Calculated properties

## YMnCo$_4$ in No. 216, neutral Mn-on-Y antisite, 24-atom cell, chemical potentials of the pure elements
DFT (r2SCAN) results
formation enthalpy: 0.36 eV